DFT results

1. reaction Ru(tmm)(CO)3* + O* → Ru(tmm)(CO)2* + CO2* on Ru(10-15) precovered with 8.9 O per nm², 1.69 nm² cell, tmm: trimethylenemethane: harmonic transition-state theory on rev-vdW-DF2 (remark: this method missed its lab check on clean surfaces' barriers; the layer rearranges into a higher form than its reference, and a lower one may exist; an adsorbed state may be short-lived; the layer rearranges into a lower form than its reference; the layer has a lower arrangement that the search missed; the barrier may be far too high, as the path may not begin at the reactant's lowest pose; the search may have missed a lower arrangement of the layer; the barrier may be too low, as DFT didn't follow the whole path; DFT didn't follow the whole path; may be too fast, as any rise to the separated fragments isn't counted) log10 of the forward rate constant in s⁻¹ at 200 °C, per site at unit coverages -4.2, log10 of the forward rate constant in s⁻¹ at 300 °C, per site at unit coverages -1.2, log10 of the forward rate constant in s⁻¹ at 400 °C, per site at unit coverages 0.9
2. isolated Re adatom on F-covered Si(111) (F bound 1:1 to the top-layer Si atoms): rev-vdW-DF2 (remark: the same calculation in r2SCAN+rVV10 missed its lab check on barriers; the adatom is metastable, as it's lower once it enters or rearranges the surface; it may sink or react before it hops; an idealized termination) adatom migration barrier for hopping in the most favourable direction 2.100 eV